Calculated properties

Crystal  Case  Functional  Remark  EB(W 4f7/2) (EF = 0, calibrated to one experimental line) [eV]  W 4f7/2 BE shift from the substrate signal [eV]
adsorbate-free W(110)  surface W atom (bonded to 10 W, and to 2 C of the adsorbate; 0.1 Å above the adsorbate-free surface's top heavy atom; one of 2 alike) beside intact adsorbed Pt(MeCp)Me3, surface coverage 0.88 nm⁻²  PBEsol ΔSCF on r²SCAN+rVV10 geometries  its lab check passed, but had no case like this; partly dissociated, with a bond stretched by over 18%; at best metastable, as a reacted form is lower  31.17  -0.22